DFT results

* baddeleyite-type hafnium oxide, Se dopant on an O site (SeO), charge -1, spin 1/2, on the O site with 3 Hf at a mean 2.08 Å, about C1 symmetry, nucleus: Hf with 7 O at 2.04 to 2.26 Å, 6.71 Å from the atom with the most spin: r2SCAN on HSE06 geometries (remark: hardly checked against measurements for such a metal; the orbital term is left out, and may be large; the isotropic part lacks core polarization) isotropic hyperfine coupling constant of ¹⁷⁷Hf 7.43 MHz, dipolar ¹⁷⁷Hf hyperfine coupling constant T (A∥ = a$_{iso}$ + 2T) 0.11 MHz